Simulation summary

crystal & case & method & remark & result \\
\hline
bare W(110) surface & reaction Ru(tmm)(CO)3 → C7H5O3Ru* + H* (by C-H scission; Ru(tmm)(CO)3 = tricarbonyl(trimethylenemethane)ruthenium) at a full inhibitor layer of acetylacetone (enol) (bound by Hacac → C5H7O2* + ½ H2; 2.7 per nm²), A = 1.48 nm² per cell & optB88-vdW//r2SCAN+rVV10 & not checked against measurements; the top may be a constrained point on the way into the layer & transition-state energy (relative to the separated reactants) 2.28 eV; shift of the transition-state energy by the inhibitor (inhibited less uninhibited surface, each at its best site) 6.86 eV \\
amorphous SiO2 with 4.1 OH/nm² & reaction O-H* + Ru(EtCp)2 → O-Ru(EtCp)* + EtCpH (Ru(EtCp)2 = bis(ethylcyclopentadienyl)ruthenium) at a full inhibitor layer of butyltrihydroxysilane (bound by Si(nBu)(OH)3 + H* → SiC4H11O2* + H2O; 2.8 per nm²), A = 1.45 nm² per cell & r2SCAN+rVV10 & not checked against measurements; from a constrained structure, not a true saddle; one patch of a glass that a learned potential made; the slab has a lower form & transition-state energy (relative to the separated reactants) 2.14 eV; activation barrier (from the adsorbed state) 3.02 eV \\
bare TiN(100) & reaction Mo(C6H6)2 → C12H11Mo* + H* (by C-H scission, on the surface's metal atoms) at a full inhibitor layer of aniline (bound by aniline → C6H6N* + ½ H2; 4.5 per nm²), 1.78 nm² cell & r2SCAN+rVV10 & not checked against measurements; a spectator ligand has slipped on or left its metal; a structure isn't fully relaxed & transition-state energy (relative to the separated reactants) 3.58 eV; shift of the transition-state energy by the inhibitor (inhibited less uninhibited surface, each at its best site) 3.26 eV \\
bare Ru(0001) surface & reaction [C4H9S]* + HfCp(OMe)3 → OMe* + [C4H9S]Hf(C5H5)(OMe)2 (HfCp(OMe)3 = (cyclopentadienyl)trimethoxohafnium) at a full inhibitor layer of butanethiol (bound by BuSH → C4H9S* + ½ H2; 5.7 per nm²), A = 1.57 nm² per cell & rev-vdW-DF2//r2SCAN+rVV10 & not checked against measurements; from a constrained structure, not a true saddle & transition-state energy (relative to the separated reactants) 6.41 eV; activation barrier (from the adsorbed state) 6.86 eV \\
non-crystalline Si3N4 with 4.3 surface NH2 and 4.3 surface NH per square nanometer & reaction N-H* + Hf(OtBu)4 → N-Hf(OtBu)3* + tBuOH (Hf(OtBu)4 = tetrakis(tert-butoxo)hafnium) at a full inhibitor layer of acetic acid (bound by AcOH + NH2* → C2H3O2* + NH3; 4.3 per nm²), A = 1.16 nm² per cell & optB88-vdW//r2SCAN+rVV10 & not checked against measurements; from a constrained structure, not a true saddle; its edge-sharing tetrahedra may be unusually reactive; one patch of a glass that a learned potential made; the slab has a lower form & transition-state energy (relative to the separated reactants) 1.28 eV; shift of the transition-state energy by the inhibitor (inhibited less uninhibited surface, each at its best site) 2.40 eV \\
amorphous SiO2 with one OH group to six Si (modelled as Si36O75H6) & reaction Si-O + H2O → Si-OH + H-O of one molecule with one Si-O bond, at one 1.62 Å bond picked as typical, with the attacked Si bonded to 4 O, and the leaving O to 2 Si at an angle of 142° to the bond & r2SCAN on r2SCAN+rVV10 geometries & barely checked against measurements; the glass is a bond-switching model; probably about 0.2 eV too low, to judge by coupled cluster on molecules & transition-state energy (relative to the free gas and the empty glass) 1.34 eV; activation barrier (from the molecule's lowest state beside the bond) 1.90 eV \\
amorphous HfO2 with 6.7 OH/nm² & reaction [C4H12NSi]* + Ru(tmm)(CO)3 → [C4H12NSi]Ru(tmm)(CO)2* + CO (Ru(tmm)(CO)3 = tricarbonyl(trimethylenemethane)ruthenium) at a full inhibitor layer of bis(dimethylamino)dimethylsilane (bound by SiMe2(NMe2)2 + H* → SiC4H12N* + C2H7N; 1.7 per nm²), less one molecule per cell,, A = 1.19 nm² per cell & optB88-vdW//r2SCAN+rVV10 & not checked against measurements; an unconfirmed saddle; one patch of a glass that a learned potential made & transition-state energy (relative to the separated reactants) 1.36 eV; activation barrier (from the adsorbed state) 2.41 eV \\
organosilicate glass (SiCOH) with CH2 as a quarter of its bridges (modelled as Si32C16O48H32) & reaction Si-O + HBr → Si-Br + H-O of one molecule with one Si-O bond, at one 1.62 Å bond picked as typical, with the attacked Si bonded to 4 O, and the leaving O to 2 Si at an angle of 144° to the bond & rev-vdW-DF2 on r2SCAN+rVV10 geometries & barely checked against measurements; the glass is a bond-switching model; probably about 0.2 eV too low, to judge by coupled cluster on molecules; the attacked bond doesn't fully break & transition-state energy (relative to the free gas and the empty glass) 1.51 eV; activation barrier (from the molecule's lowest state beside the bond) 1.20 eV \\
hydrogenated amorphous silicon carbonitride (SiCN:H) with 39% H (modelled as Si36N22C28H54) & reaction Si-N + H2S → Si-SH + H-N of one molecule with one Si-N bond, at one 1.79 Å bond picked for a low product, with the attacked Si bonded to 4 N, and the leaving N to 3 Si at angles of 112° and 127° to the bond & rev-vdW-DF2 on r2SCAN+rVV10 geometries & barely checked against measurements; the glass is a bond-switching model; probably about 0.2 eV too low, to judge by coupled cluster on molecules & transition-state energy (relative to the free gas and the empty glass) 3.86 eV; activation barrier (from the molecule's lowest state beside the bond) 4.25 eV \\
borosilicate glass with four B to 15 Si (modelled as Si30B8O72) & reaction Si-O + H2O → Si-OH + H-O of one molecule with one Si-O bond, at one 1.62 Å bond picked for a low transition state, with the attacked Si bonded to 4 O, and the leaving O to 2 Si at an angle of 149° to the bond & r2SCAN+rVV10 & barely checked against measurements; the glass is a bond-switching model; probably about 0.2 eV too low, to judge by coupled cluster on molecules & transition-state energy (relative to the free gas and the empty glass) 0.60 eV; activation barrier (from the molecule's lowest state beside the bond) 0.83 eV \\
m-ZrO2(-111) hydroxylated with 4.5 bridging OH nm⁻² & reaction O-H* + MoO2Cl2 → O-MoO2Cl* + HCl at a full inhibitor layer of acetic acid (bound by AcOH + OH* → C2H3O2* + H2O; 4.5 per nm²), less one molecule per cell,, A = 1.33 nm² per cell & rev-vdW-DF2//r2SCAN+rVV10 & not checked against measurements & transition-state energy (relative to the separated reactants) -0.47 eV; activation barrier (from the adsorbed state) 1.19 eV; shift of the transition-state energy by the inhibitor (inhibited less uninhibited surface, each at its best site) 1.25 eV; reaction energy (from the separated reactants to the separated products) -0.62 eV \\
bare Pt(111) surface & reaction [C4H9S]* + HfCl4 → Cl* + [C4H9S]HfCl3 at a full inhibitor layer of butanethiol (bound by BuSH → C4H9S* + ½ H2; 5.4 per nm²), A = 1.67 nm² per cell & rev-vdW-DF2//r2SCAN+rVV10 & not checked against measurements; from a constrained structure, not a true saddle; the products lie above the transition state & transition-state energy (relative to the separated reactants) 1.63 eV \\
glassy Al2O3 & reaction Al-O + NH3 → Al-NH2 + H-O of one molecule with one Al-O bond, lowest identified by screening such bonds & rev-vdW-DF2 on r2SCAN+rVV10 geometries & barely checked against measurements; a learned potential made the glass; probably about 0.2 eV too low, to judge by coupled cluster on molecules; the search is unsure in glasses with a metal; the molecule may have easier ways to react; includes a lasting rearrangement of the glass & transition-state energy (relative to the free gas and the empty glass) 0.46 eV \\
amorphous SiOCN network in which 11% of the atoms are hydrogen (simulation cell Si40O40N18C10H14) & reaction Si-C + NH3 → Si-NH2 + H-C of one molecule with one Si-C bond, site selected as typical, Si–C distance 1.84 Å, first shell of 1 O and 3 C for the attacked Si, 2 H and 2 Si for the leaving C, Si–C–neighbor angles 105°, 109°, 114° & rev-vdW-DF2 on r2SCAN+rVV10 geometries & barely checked against measurements; the glass is a bond-switching model; probably about 0.2 eV too low, to judge by coupled cluster on molecules & transition-state energy (relative to the free gas and the empty glass) 2.40 eV \\
bare Cu(111) surface & reaction Hf(NMe2)4 → Hf(NMe2)3* + NMe2* (Hf(NMe2)4 = tetrakis(dimethylamido)hafnium) at a full inhibitor layer of butanethiol (bound by BuSH → C4H9S* + ½ H2; 6.1 per nm²), A = 1.48 nm² per cell & r2SCAN+rVV10 & not checked against measurements; a surface atom is drawn up, over an unknown barrier; from a constrained structure, not a true saddle; its electronic state is in doubt & transition-state energy (relative to the separated reactants) 3.71 eV; activation barrier (from the adsorbed state) 4.19 eV \\
OSG network (SiCOH) of composition Si22C22O33H66 with as many CH3 groups as silicon atoms & reaction Si-O + HCl → Si-Cl + H-O of one molecule with one Si-O bond, 3 typical bonds, averaged & PBE0-D3(BJ) on r2SCAN+rVV10 geometries & barely checked against measurements; the glass is a bond-switching model; probably about 0.2 eV too low, to judge by coupled cluster on molecules & transition-state energy (relative to the free gas and the empty glass) 1.29 eV; activation barrier (from the molecule's lowest state beside the bond) 1.62 eV \\
amorphous TiO2 with 4.1 OH/nm² & reaction MoCl5 → MoCl4* + Cl* at a full inhibitor layer of butylphosphonic acid (bound by BuPO3H2 + OH* → PC4H10O3* + H2O; 3.4 per nm²), less one molecule per cell,, A = 1.46 nm² per cell & r2SCAN+rVV10 & not checked against measurements; from a constrained structure, not a true saddle; one patch of a glass that a learned potential made; the reference layer relaxed to a lower form & transition-state energy (relative to the separated reactants) -0.01 eV; activation barrier (from the adsorbed state) 1.21 eV; shift of the transition-state energy by the inhibitor (inhibited less uninhibited surface, each at its best site) 1.39 eV \\